BaPd₂Se₃ in P4₁2₁2 was studied in HSE, where its calculated band gap equals 1.26 eV.
Within r²SCAN, Mg₃Ni₄ScTi₈O₂₄ in R3̄ is found to have a calculated band gap of 0.16 eV.
Mg₂Ni₃O₆ in C2/m was studied in HSE, where its calculated band gap equals 2.20 eV.
Within HSE, GeTeS in P2₁/c is found to have a calculated band gap of 1.87 eV.